Calculated properties

Task: estimate the HISS result for substitutional In on an Hf site near the amorphous HfO₂/amorphous In₃GaZn₂O₈ interface (at a depth of 2.1 Å in amorphous HfO₂ from interface 1, 8-fold coordinated by O) (remark: one site in one model; involves a charge at which the stack's own anions bond to each other; the same calculation in HSE06 missed its lab check).
Answer: +1/-1 CTL referenced to the VBM of amorphous In₃GaZn₂O₈ 1.43 eV